Simulation summary

According to HSE06 hybrid DFT, a regular Si-Si bond with 2 added H atoms near the SiO2/Si0.75Ge0.25(001) interface, Si0.75Ge0.25 strained to Si (d_int = 1.6 Å (in Si0.75Ge0.25, from interface #1)) (remark: one site in one model; one charge is only metastable; the defect moves or rebonds away from this site; its depth differs with its charge; this method missed its lab check) has a +2/+1 trap level above the Si0.75Ge0.25 valence band edge of -0.79 eV.